bare (001) surface of C54-TiSi2, Cl atom (bonded to Mo) of intact adsorbed MoCl5, 0.64 nm⁻² coverage
functional: r2SCAN on r2SCAN+rVV10 geometries
remark: the thin slab distorts; the surface is metastable, as it has a lower form; at best metastable, as a reacted form is lower
Bader charge on Cl in the ground state: -0.58 e

single Cl atom inserted into amorphous W2N, in one cell, at the most stable site, with nearby atoms W 2.54, W 2.56, W 2.63, N 2.79, N 2.82, W 3.00, W 3.13, W 3.17 Å away
functional: DFT (r2SCAN)
remark: a most stable site has a host atom moved to another place, and a lower one may have been missed; a learned potential made the glass
Bader effective charge of Cl: -0.66 e
approximate partial atomic volume of chlorine: 14.6 Å³
largest single-atom displacement in the host matrix (species: N): 2.91 Å

bare Rh(111), Cl atom (in Cl2Si; bonded to Si, and to Rh of the surface) of reacted SiHCl3 (split into Cl2Si (on Rh), H (on Rh) and Cl (on Rh)), coverage 1.01 per nm²
functional: r2SCAN on r2SCAN+rVV10 geometries
remark: other products may be lower
Bader charge on Cl in the ground state: -0.65 e
Bader charge of Cl with the core hole (hole charge included): -0.08 e
adsorbate Bader electron gain in the core-hole state (overstates charge transfer): 0.76

bare AlN(10-10), Cl atom (in Cl2HSi; bonded to Si, and to Al of the surface) of reacted SiHCl3 (split into Cl2HSi (on Al and N) and Cl (on Al)), coverage 1.08 per nm²
functional: r2SCAN on r2SCAN+rVV10 geometries
remark: other products may be lower
Bader charge on Cl in the ground state: -0.81 e
Bader charge of Cl with the core hole (hole charge included): -0.06 e
adsorbate Bader electron gain in the core-hole state (overstates charge transfer): 0.18

bare β-Ga2O3(010), Cl atom (in Cl4Ta; bonded to Ta, and to Ga of the surface; Cl-Ta 2.40 Å, Cl-surface Ga 2.36 Å; one of 2 alike) of reacted TaCl5 (split into Cl4Ta (on Ga and O) and Cl (on Ga)), coverage 0.73 per nm²
functional: r2SCAN on r2SCAN+rVV10 geometries
remark: the surface is metastable, as it has a lower form; other products may be lower
Bader charge on Cl in the ground state: -0.55 e
Bader charge of Cl with the core hole (hole charge included): 0.07 e
adsorbate Bader electron gain in the core-hole state (overstates charge transfer): 0.28

clean (-111)-oriented monoclinic HfO2 surface, Cl atom (in Cl5W; bonded to W; Cl-W 2.26 Å; one of 2 alike) of reacted WCl6 (split into Cl5W (on Hf and O) and Cl (on Hf)), 0.76 nm⁻² coverage
functional: r2SCAN on r2SCAN+rVV10 geometries
remark: other products may be lower; less sure, as electrons probably drifted into a level that the hole pulls down
Bader charge of Cl with the core hole (hole charge included): 0.12 e
adsorbate Bader electron gain in the core-hole state (overstates charge transfer): 0.24

amorphous SiO2 with a surface OH density of 4.1 nm⁻², Cl atom (in Cl4W; bonded to W; one of 4 alike) of the adsorbed product of the step O-H* + O-WCl5* → (O)2WCl4* + HCl (earlier: WCl6 binds at O-H and loses Cl as HCl), 0.69 nm⁻² coverage
functional: r2SCAN on r2SCAN+rVV10 geometries
remark: one small patch, and a learned potential made the glass; the surface is metastable, as it has a lower form; the product may have lower forms
Bader charge on Cl in the ground state: -0.45 e
full span of initial-state Cl 2p3/2 XPS shifts within the set of like atoms (highest − lowest): 0.37 eV

bare Pd(111), Cl atom (in Cl4Mo; bonded to Mo, and to Pd of the surface; one of 4 alike) of the adsorbed product of the step MoCl5 → MoCl4* + Cl*, coverage 0.95 per nm²
functional: r2SCAN on r2SCAN+rVV10 geometries
remark: may be in another magnetic state; the product may have lower forms
Bader charge on Cl in the ground state: -0.49 e
full span of initial-state Cl 2p3/2 XPS shifts within the set of like atoms (highest − lowest): 0.12 eV

dimerized Ge(100) (2×1) fully covered by OH/H pairs, one per dimer, with the OH groups in line along one side of the row, Cl atom (in Cl3Hf; bonded to Hf; one of 3 alike) of reacted HfCl4 (split into Cl3HHfO (with OH from the slab, on O) and Cl (on Ge)), 0.78 nm⁻² coverage
functional: r2SCAN on r2SCAN+rVV10 geometries
remark: other products may be lower
Bader charge on Cl in the ground state: -0.63 e
Bader charge of Cl with the core hole (hole charge included): 0.10 e
adsorbate Bader electron gain in the core-hole state (overstates charge transfer): 0.20
full span of initial-state Cl 2p3/2 XPS shifts within the set of like atoms (highest − lowest): 0.68 eV

Y2O3(111) (bixbyite, clean surface), Cl atom (bonded to Mo, and to Y of the surface; Cl-Mo 2.42 Å, Cl-surface Y 3.08 Å) of intact adsorbed MoO2Cl2, 0.52 nm⁻² coverage
functional: r2SCAN on r2SCAN+rVV10 geometries
remark: partly dissociated, with a bond stretched by over 18%; at best metastable, as a reacted form is lower
Bader charge on Cl in the ground state: -0.64 e
Bader charge of Cl with the core hole (hole charge included): 0.04 e
adsorbate Bader electron gain in the core-hole state (overstates charge transfer): 0.24

Cl-terminated Si0.5Ge0.5(100)-(2×1) (one Cl per dimer atom), surface Cl atom (bonded to Mo of the adsorbate; 0.8 Å below the adsorbate-free surface's top heavy atom) beside reacted MoO2Cl2 (turned into Cl3MoO2 (with Cl from the slab, on Si)), 0.82 nm⁻² coverage
functional: r2SCAN on r2SCAN+rVV10 geometries
remark: one random arrangement of the alloy; other products may be lower
Bader charge on Cl in the ground state: -0.55 e

monoclinic zirconium dioxide [P21/c], vacancy–Cl defect pair (VO–ClO), charge -1, on the O site with 3 Zr at 2.05 to 2.16 Å, atom: Cl with 5 Zr at 2.43 to 3.30 Å and 8 O at 2.71 to 3.08 Å, part of the defect
functional: DFT (r2SCAN)
ground-state Bader charge of Cl: -0.77 e

F-covered Si(100)-p(2×1) with all dimers doubly occupied (one F per dimer Si), Cl atom (bonded to Si of the surface) of reacted ClF3 (split into Cl (on Si) and 3 × F (on Si)), 0.85 nm⁻² coverage
functional: r2SCAN on r2SCAN+rVV10 geometries
remark: other products may be lower
Bader charge on Cl in the ground state: -0.70 e
Bader charge of Cl with the core hole (hole charge included): 0.05 e
adsorbate Bader electron gain in the core-hole state (overstates charge transfer): 0.24

hydroxylated (0001) surface of α-Al2O3 with OH coverages of 5.1 nm⁻² (terminal) and 5.1 nm⁻² (bridging), Cl atom (in ClH2Si; bonded to Si; accepting an H bond from O) of reacted SiH2Cl2 (split into ClH3OSi (with OH from the slab, with no bond to the surface) and Cl (on Al)), 0.73 nm⁻² coverage
functional: r2SCAN on r2SCAN+rVV10 geometries
remark: other products may be lower
Bader charge on Cl in the ground state: -0.77 e
Bader charge of Cl with the core hole (hole charge included): 0.03 e
adsorbate Bader electron gain in the core-hole state (overstates charge transfer): 0.12

hafnium diboride [P6/mmm], interstitial Cl diffusion, at the highest-energy saddle point for 3D diffusion, Cl coordinated by 2 B
functional: DFT (r2SCAN)
net Bader charge of chlorine: -1.22 e
Bader atomic volume of chlorine: 12.7 Å³

fluorinated wurtzite ZnO(10-10), with 11.9 F per nm², Cl atom (in Cl3Zr; bonded to Zr) of reacted ZrCl4 (split into Cl3F2Zr (with F2 from the slab, on O and Zn) and Cl (on Zn)), coverage 0.75 per nm²
functional: r2SCAN on r2SCAN+rVV10 geometries
remark: the surface is metastable, as it has a lower form; other products may be lower
Bader charge on Cl in the ground state: -0.58 e
Bader charge of Cl with the core hole (hole charge included): 0.11 e
adsorbate Bader electron gain in the core-hole state (overstates charge transfer): 0.30

bare zinc-blende ZnS(110), Cl atom (bonded to Hf, and to Zn of the surface; one of 2 alike) of intact adsorbed HfCl4, 0.82 nm⁻² coverage
functional: r2SCAN on r2SCAN+rVV10 geometries
Bader charge on Cl in the ground state: -0.62 e
Bader charge of Cl with the core hole (hole charge included): 0.04 e
adsorbate Bader electron gain in the core-hole state (overstates charge transfer): 0.22